- monoclinic hafnium dioxide in P2$_{1}$/c, substitutional Sr on the Hf site (Sr$_\text{Hf}$), net spin 2 μB at charge +2 and 1 μB at charge +1, in a metastable form at charge +2: r2SCAN (remark: one charge would lose its carrier to a band; depends on the cell's size; the host also self-traps holes; such barriers missed their lab check, and real ones can be far lower) classical capture barrier from the configuration-coordinate curves (hole capture at charge +1) 0.20 eV, Marcus capture barrier (hole capture at charge +1) 0.20 eV